Computed values

r²SCAN+rVV10 predicts that CsNaLi$_{6}$Si$_{8}$O$_{20}$ (space group P-1, no. 2) has a bulk modulus of 41 GPa.